Calculations on the reaction Ru(Me-amd)2(CO)2(g) + 3 HCHO(g) → Ru(s) + 2 C2H4(g) + 4 HCN(g) + 5 CO(g) + 6 H2(g) (Me-amd: N,N'-dimethylacetamidinate) with ωB97M-V with measured sublimation enthalpies (remark: this method missed its lab check) yield an enthalpy change of the reaction at 298 K of 7.13 eV. Calculations on the reaction Ir(cod)Cp(g) + 13/2 N2H4(g) → Ir(s) + 13 HCN(g) + 15 H2(g) (cod: 1,5-cyclooctadiene) with ωB97M-V with measured sublimation enthalpies (remark: this method missed its lab check) yield an enthalpy change of the reaction at 298 K of 10.92 eV. With ωB97M-V with measured sublimation enthalpies and rev-vdW-DF2's formation energy of the solid, we obtain for the reaction Mo((CH3)3CN)2(N(CH3)2)2(g) + 4 SiH3Cl(g) → MoSi2(s) + 2 CH3C(CH2)CH3(g) + 2 CH3NCH2(g) + 2 SiCl2(g) + 8 H2(g) + N2(g) (remark: this method missed its lab check) an enthalpy change of the reaction at 298 K of 2.71 eV. With ωB97M(2) with measured sublimation enthalpies, we obtain for the reaction MoO2(acac)2(g) + 2 Si2H6(g) → Mo(s) + 2 CH3CCC(CH3)O(g) + 4 SiO(g) + 7 H2(g) (acac: acetylacetonate) (remark: the same calculation in ωB97M-V missed its lab check) an enthalpy change of the reaction at 298 K of 8.24 eV. With CCSD(T) with measured sublimation enthalpies, we obtain for the reaction Rh(C2H4)2(acac)(g) + 5/2 H2(g) → Rh(s) + 2 C2H4(g) + 2 CO(g) + 3 CH4(g) (acac: acetylacetonate) an enthalpy change of the reaction at 298 K of -1.00 eV. Calculations on the reaction Ni(CO)<sub>4</sub>(g) + 2 SiH<sub>3</sub>N(CH<sub>3</sub>)<sub>2</sub>(g) → NiSi<sub>2</sub>(s) + 2 HN(CH<sub>3</sub>)<sub>2</sub>(g) + 4 CO(g) + 2 H<sub>2</sub>(g) with ωB97M(2) with measured sublimation enthalpies and rev-vdW-DF2's formation energy of the solid (remark: the same calculation in ωB97M-V missed its lab check) yield an enthalpy change of the reaction at 298 K of 3.27 eV. Calculations on the reaction 2 Ni(PF3)4(g) + SiCl4(g) + 2 H2(g) → Ni2Si(s) + 8 PF3(g) + 4 HCl(g) with ωB97M(2) with measured sublimation enthalpies and rev-vdW-DF2's formation energy of the solid (remark: the same calculation in ωB97M-V missed its lab check) yield an enthalpy change of the reaction at 298 K of 8.80 eV. With ωB97M-V with measured sublimation enthalpies and rev-vdW-DF2's formation energy of the solid, we obtain for the reaction Nb(CH3)3Cl2(g) + 6 SiH2I2(g) → NbSi2(s) + 3 SiI4(g) + SiCl2(g) + 9/2 H2(g) + 3 CH4(g) (remark: this method missed its lab check) an enthalpy change of the reaction at 298 K of -3.89 eV.